Calculated properties

the aqueous cleavage of the Sc-O bond of Sc(OH)2(H2O)-OSi(OH)3 (a cluster model of a silicate of Sc) by water (hydrolyzed in pure water, 3 more waters included explicitly) was studied in LC-ωPBE-D3(BJ)/SMD//B3LYP-D4 (remark: this method missed its lab check; includes the metal's uptake of water; the metal may hold too few waters; forms with a further bridge, which can be much lower, were left out), where its Gibbs energy of the reactant complex relative to the separated reactants (25 °C) equals -45.7 kJ/mol, its Gibbs energy of the transition state relative to the separated reactants (Sc-O breaks, 25 °C) equals 7.2 kJ/mol and its Gibbs energy of the product complex relative to the separated reactants (25 °C) equals -26.5 kJ/mol.

Within harmonic transition-state theory on optB88-vdW//rev-vdW-DF2, the reaction Ni(CH2CHCH2)(Cp)* → Ni(cyclo[CCHCHCHCH])(CH2CHCH2)* + H* on Ni/Si-terminated NiSi(111) precovered with 5.2 Cl per nm² (surface cell area 1.16 nm²) (remark: the same calculation in rev-vdW-DF2 missed its lab check on clean surfaces' barriers; the layer rearranges into a higher form than its reference, and a lower one may exist; the search may have missed a lower arrangement of the layer; may be too fast, as any rise to the separated fragments isn't counted) is found to have a log10 of the forward rate constant in s⁻¹ (200 °C) of 0.8, a log10 of the forward rate constant in s⁻¹ (300 °C) of 2.7, a log10 of the forward rate constant in s⁻¹ (400 °C) of 4.0 and a log10 of the reaction probability per collision from the gas (300 °C, if the layer doesn't block it) of -7.1.

Within rev-vdW-DF2, Ge in place of one Ti atom 5.1 Å below the Si/Ti-terminated Ti5Si3(0001) surface (Ge relaxes off the site) (remark: this method missed its lab check on pure metals) is found to have a substitution energy (Ge taken from solid Ge, Ti returned to solid Ti) of 2.28 eV.

Within r²SCAN, ZnO [P63mc] (wurtzite, equibiaxial tensile strain in the (0001) plane, out-of-plane stress relaxed) is found to have a strain energy (at 0.8% biaxial strain) of 1.2 meV/atom, a strain energy (at 2% biaxial strain) of 6.7 meV/atom, a strain energy (at 4% biaxial strain) of 25.1 meV/atom, a strain energy (at 5% biaxial strain) of 37.9 meV/atom, a strain energy (at 5.5% biaxial strain) of 45.0 meV/atom and a strain energy (at 6% biaxial strain) of 52.3 meV/atom.

Within HSE, a Ga vacancy with added 3 H near the interface of Al2O3 on As-terminated In0.5Ga0.5As(001) (interface 1 (Al2O3 on the upper As-terminated In0.5Ga0.5As(001) face), 5.4 Å into the In0.5Ga0.5As) (remark: one site in one model; the defect moves or rebonds away from this site; not checked against measurements) is found to have a binding energy (positive if bound) relative to 3 free H atoms (charge +2 before and after) of 7.37 eV, a binding energy (positive if bound) relative to 3 free H atoms (charge +1 before and after) of 6.95 eV, a binding energy (positive if bound) relative to 3 free H atoms (charge 0 before and after) of 8.37 eV, a binding energy (positive if bound) relative to 3 free H atoms (Fermi level at the VBM of In0.5Ga0.5As) of 7.53 eV, a binding energy (positive if bound) relative to 3 free H atoms (Fermi level at mid-gap of In0.5Ga0.5As) of 7.79 eV and a binding energy (positive if bound) relative to 3 free H atoms (Fermi level at the CBM of In0.5Ga0.5As) of 8.05 eV.

Within r²SCAN, the 12 non-hydroxyl O atoms (those within 4 Å of the defect) at interstitial H (charge -1; as a hydroxyl; nearest metals In at 2.6 Å, Ga at 2.8 Å, In at 2.9 Å, Ga at 3.0 Å and In at 3.1 Å) in amorphous oxide with a metal composition of In:Ga:Zn = 2:3:1 (remark: not checked against measurements; a learned potential made the glass; metals trap two of the electrons, and in HSE06 such forms are almost never as stable as charge +1; includes a lasting rearrangement of the glass; without the cell's charged background, about 0.2 eV higher per unit of positive charge) is found to have a mean initial-state O 1s binding-energy shift (relative to the same atoms without the defect) of 0.08 eV.

Within r²SCAN, a Zn atom (bonded to 4 O; 2.83 Å from the defect) at an O vacancy holding one H (charge +1; as H on metal; the missing O was bonded to 2 In and 1 Zn; nearest metals Zn at 2.0 Å, In at 2.1 Å, In at 2.5 Å, Zn at 2.8 Å and Zn at 3.2 Å) in amorphous ternary oxide containing indium and zinc in a mole ratio of 1 to 5 (remark: not checked against measurements; a learned potential made the glass; without the cell's charged background, about 0.2 eV higher per unit of positive charge; with the core hole its sign may differ) is found to have an initial-state Zn 1s binding-energy shift (relative to its element's mean in the defect-free film) of -0.04 eV and an initial-state Zn 1s binding-energy shift (relative to the same atom without the defect) of 0.09 eV.

O_i in HfO2 [Pca21] (overall spin moment 0 μB when the defect charge is +2, 1 μB when it is +1, metastable arrangement when it is +2) was studied in r²SCAN (remark: one charge is never the lowest (negative U); one charge would lose its carrier to a band; such energies were too low in their lab check), where its vertical emission energy if radiative (electron capture at charge +2) equals 1.93 eV and its vertical photoionization energy (hole release from charge +2) equals 3.01 eV.

The reaction Si-N + H2 → Si-H + H-N of one molecule with one Si-N bond in non-crystalline Si4O5N2 (one representative 1.74 Å bond, attacked Si coordinated by 2 O and 2 N, leaving N by 3 Si at 115° and 126° to that bond) was studied in transition-state theory on r²SCAN+rVV10 (remark: not checked against measurements; a learned potential made the glass; may be several orders of magnitude too high; the highest of 3 saddles; rough, as the saddle's unstable mode wasn't resolved; no tunnelling or back reaction), where its log10 of the rate constant in s⁻¹ (once the molecule is beside the bond, 25 °C) equals -35.8 and its log10 of the rate per bond in s⁻¹ (in equilibrium with the gas at 1 bar, 25 °C) equals -42.6.

Pt_Nb in NbN [P-6m2] (chemical-potential range limited by precipitation of the pure elements or by vacancies forming spontaneously, without other compounds as competing phases) was studied in PBEsol on r²SCAN geometries (remark: not checked against measurements), where its solution energy (Nb-rich, Pt from bulk Pt) equals 4.55 eV and its solution energy (N-rich, Pt from bulk Pt) equals 1.89 eV.

the second transition state in the aqueous cleavage of the Ge-Ge bond of GeH(GeH3)(OH)-GeH3 (a cluster model of germanium) by HF with H3O⁺ (3 further explicit waters, etchant at 1 mol/L, its parts already together, associative path; at this point: Ge-Ge breaks) was studied in ωB97M-V/SMD//B3LYP-D4, where its Ge-Ge Wiberg bond order (bond to the leaving group) equals 0.19, its intrinsic atomic orbital charge on the central Ge equals 1.01 e and its intrinsic atomic orbital charge on the leaving Ge equals -0.29 e.

neutral W–O bond hydrolysis in WO2(OH)–OWO2OH (WO3 cluster model) in water (microsolvated with 1 extra H2O, in neat H2O, hydrolysis mechanism) was studied in ωB97M-V/SMD//B3LYP-D4 (remark: this method missed its lab check; the metal has fewer neighbors than in many solids, so may react far more easily than its film; the metal may hold too few waters; ωB97M-V's barriers on metals are below measured ones; forms with a further bridge, which can be much lower, were left out), where its gas-phase electronic part of the Gibbs energy barrier at 25 °C equals -31.5 kJ/mol, its continuum solvation part of the Gibbs energy barrier at 25 °C equals 65.3 kJ/mol, its zero-point part of the Gibbs energy barrier at 25 °C equals -2.6 kJ/mol, its thermal enthalpy part of the Gibbs energy barrier at 25 °C equals -3.7 kJ/mol and its entropic (-TΔS) part of the Gibbs energy barrier at 25 °C equals 6.6 kJ/mol.

F⁻-induced Si–O bond scission in the SiO2 model cluster Si(OH)2F-OSiH3 in water (microsolvated by 2 extra waters, 1 mol/L etchant, associative route) was studied in ωB97M-V/C-PCM//B3LYP-D4 (remark: this method missed its lab check), where its Gibbs energy of the reactant complex relative to the separated reactants (25 °C) equals -6.5 kJ/mol, its Gibbs energy of the first transition state relative to the separated reactants (Si-F forms, 25 °C) equals 4.3 kJ/mol, its Gibbs energy of the intermediate relative to the separated reactants (adduct, 25 °C) equals -18.2 kJ/mol, its Gibbs energy of the second transition state relative to the separated reactants (Si-O breaks, 25 °C) equals 36.7 kJ/mol and its Gibbs energy of the product complex relative to the separated reactants (25 °C) equals -5.5 kJ/mol.

Within r²SCAN, an O atom (bonded to 3 In and 1 Zn; 2.59 Å from the defect) at an O vacancy (charge 0; the missing O was bonded to 4 In; nearest metals In at 1.5 Å, In at 1.9 Å, In at 2.4 Å, In at 2.6 Å and In at 3.7 Å) in amorphous oxide with a metal composition of In:Ga:Zn = 10:1:1 (remark: not checked against measurements; a learned potential made the glass; includes a lasting rearrangement of the glass; with the core hole its sign may differ) is found to have an initial-state O 1s binding-energy shift (relative to its element's mean in the defect-free film) of -0.24 eV and an initial-state O 1s binding-energy shift (relative to the same atom without the defect) of 0.16 eV.

The etch step *Zn + *OH + HF(g) + NH3(g) → *Zn-F + H2O(g) + NH3(g) (HF turning OH into H2O, with NH3 as the proton's relay, with its F going to Zn) on amorphous InGaZnO4 with an OH coverage of 6.9 nm⁻² (1.16 nm² surface cell) was studied in HSE06-D3(BJ)//r²SCAN+rVV10 (remark: not checked against measurements; a better way to the gas may need less; one patch of a glass that a learned potential made; the product is barely a minimum; the surface is metastable, as it has a lower form), where its desorption energy of both gaseous products equals 1.95 eV.

A PKA on the Te sublattice of Sb2Te3 (tetradymite structure, site with 6 Sb neighbours, 140 atoms, T = 0 K, r2SCAN+rVV10 lattice, knock-on along [-0.35 1 -0.65 0.03] at 36° to the closest bond direction, path passing 0.9 Å from the Te atom 4.2 Å ahead, one run, E_PKA = 10.9 eV) was studied in r²SCAN molecular dynamics, where its potential energy over the perfect crystal's (at 7.97 fs) equals 0.22 eV, its potential energy over the perfect crystal's (at 10.77 fs) equals 0.41 eV, its potential energy over the perfect crystal's (at 16.46 fs) equals 0.99 eV, its potential energy over the perfect crystal's (at 25.39 fs) equals 2.46 eV, its potential energy over the perfect crystal's (at 35.35 fs) equals 4.34 eV and its potential energy over the perfect crystal's (at 51.97 fs) equals 5.39 eV.

A C atom (in CH3; bonded to 3 H, and to 3 Cu of the surface) of the adsorbed product of the step AlMe3 → AlMe2* + Me* on bare Cu(111) (coverage 1.14 per nm²) was studied in PBEsol ΔSCF on r²SCAN+rVV10 geometries (remark: not checked against measurements; the product may have lower forms), where its core-level C 1s binding-energy shift (relative to C bonded to 3 H and Al in gaseous AlMe3, after adding the adsorbate-free surface's work function) equals -0.87 eV.

Within DD-RSH-CAM, interstitial Ar in cubic La2O3 [Ia-3] (remark: the guest may have taken a host atom's site) is found to have a distance from the Ar atom to its nearest neighbour, La (charge +2) of 2.72 Å and a distance from the Ar atom to its nearest neighbour, La (charge +1) of 2.72 Å.

Sb_Mg in ordered Mg0.75Cd0.25Te [P-43m] (alloy with an ordered atomic arrangement) was studied in DD-RSH-CAM (remark: spin-orbit coupling matters here, and is left out; a charge may not be stable), where its transition level above valence band (+3/+2) equals 0.08 eV, its transition level below conduction band (+3/+2) equals 3.27 eV, its transition level above valence band (-1/-2) equals 3.31 eV and its transition level below conduction band (-1/-2) equals 0.05 eV.

Within RPBE//rev-vdW-DF2, the reaction IrCl(CO)3* → Ir(CO)3* + Cl* on Si-terminated IrSi(011) (axes b < a < c) precovered with 3.8 N(CH3)2 per nm² (surface cell area 1.57 nm²) (remark: it binds differently on the clean surface) is found to have an energy of the transition state less that on the clean surface, both relative to the gas of 1.56 eV.

Within r²SCAN with semicore states, a Ga atom (bonded to 4 O at 1.83 to 1.89 Å) (the lower in coupling of 2 such) in amorphous Ga-Zn oxide (Ga:Zn = 2:1) (defect-free, quenched sample 6) (remark: such values missed their lab check; a learned potential made the glass) is found to have a quadrupole coupling C_Q of ⁷¹Ga of 10.3 MHz.

Within r²SCAN with semicore states, a Zn atom (bonded to 4 O at 1.95 to 2.05 Å) in amorphous oxide with a metal composition of In:Ga:Zn = 1:1:2 (quenched structure 7, no defects) (remark: such values missed their lab check; a learned potential made the glass) is found to have a quadrupole coupling C_Q of ⁶⁷Zn of 22.5 MHz.

Within r²SCAN, an O atom (bonded to 2 In and 1 Zn; 2.85 Å from the defect) at interstitial H (charge -1; as H on metal; nearest metals Zn at 1.6 Å, In at 2.0 Å, In at 3.3 Å, In at 3.3 Å and Zn at 3.4 Å) in amorphous In-Ga-Zn oxide (In:Ga:Zn = 5:1:6) (remark: such values missed their lab check; a learned potential made the glass; usually not the lowest form at this charge; the sign means little, as η is near 1) is found to have a quadrupole coupling C_Q of ¹⁷O of -2.90 MHz and a field-gradient asymmetry η of 0.95.

The reaction S(g) → S(surface) on Mo(211) slab, initially bare, with S surface coverage of 4.1 atoms per square nanometre (0.97 nm² surface cell) was studied in rev-vdW-DF2//r²SCAN+rVV10 (remark: r2SCAN+rVV10 missed its lab check; r2SCAN+rVV10's magnetism here may be an artefact), where its mean reaction energy (from zero up to this coverage) equals -6.10 eV.

Within rev-vdW-DF2, atomic H adsorbed on Si-terminated CoSi2(111) precovered with 3.4 (EtCp) per nm² (1.49 nm² cell) (remark: this method missed its lab check on clean surfaces; the layer has a lower arrangement that the search missed; the clean surface's cell may differ in width) is found to have a change in adsorption energy from the clean surface (positive if weaker) of -0.15 eV.

Mn on Ga's site next to Sc on Ga's site in wurtzite GaN [P63mc] (charge +1, spin 3/2, about Cs symmetry, nucleus: Ga with 4 N at 1.93 to 1.98 Å, 3.25 Å from the atom with the most spin, mean of 2 alike) was studied in PBEsol on HSE06 geometries (remark: the sign means little, as η is near 1), where its quadrupole coupling eQVzz/h of ⁶⁹Ga equals 8.64 MHz.

polar α-In2Se3-type monolayer In2Te3 covered with a monolayer of HfSe2 (cells: 2×2 on √3×√3, twist: 30°, polar layer: strained to match, dipole toward HfSe2, fourfold side at the interface) was studied in optB86b-vdW (remark: not checked against measurements; rough, as the gap is nearly or fully closed; sensitive to the choice of valence shells), where its interlayer binding energy equals 17.22 meV/Å² and its interlayer spacing between the facing atomic planes equals 3.410 Å.

Within HSE, B on Si's site with added H near the interface of pseudomorphic Si0.75Ge0.25 on Si(001) (0.7 Å deep in Si, measured from interface 1) (remark: one site in one model) is found to have a net spin moment (charge state 0) of 0.00 μB.

Within r²SCAN, interstitial C near the interface of SiO2 on the polar faces of 4H-SiC (model 3) (5.0 Å into the amorphous SiO2 from interface 2, the C face, (000-1), of 4H-SiC against SiO2, bonded to 1 O + 1 Si at charge +2, bonded to 1 O + 2 Si at charge -2) (remark: one site in one model; one charge is only metastable; includes a wider rearrangement of the stack; the same calculation in HSE06 missed its lab check) is found to have a transition level above valence band of 4H-SiC (+1/0) of -0.33 eV and a transition level above valence band of 4H-SiC (0/-1) of 3.03 eV.

N2 on the clean rutile TiO2(110) surface (adsorbed as the whole molecule, 0.87 per square nanometre) was studied in HSE06-D3//r²SCAN+rVV10 (remark: depends on the slab's thickness), where its adsorption energy (negative if bound) equals -0.38 eV.

Within harmonic transition-state theory on rev-vdW-DF2, the reaction Ni(acac)2* → Ni(acac)* + acac* on Al/Ni-terminated NiAl(110) precovered with 21.9 Ni per nm² (1.64 nm² cell, acac: acetylacetonate) (remark: this method missed its lab check on clean surfaces' barriers; the program warned about an electronic state; only an estimate, as no saddle converged; may be too fast, as any rise to the separated fragments isn't counted) is found to have a log10 of the forward rate constant in s⁻¹ (200 °C) of 5.4, a log10 of the forward rate constant in s⁻¹ (300 °C) of 7.0 and a log10 of the forward rate constant in s⁻¹ (400 °C) of 8.1.

Within r²SCAN, Cu_Ga near the a-Al2O3/a-InGa3Zn2O8 interface (site in the amorphous InGa3Zn2O8 film, 0.4 Å off interface 1, CN = 4 (O)) (remark: one site in one model; includes a wider rearrangement of the stack; not converged with the cell's size; its depth differs with its charge) is found to have an effective correlation energy U (charge +2) of 0.65 eV and an effective correlation energy U (charge +1) of -1.75 eV.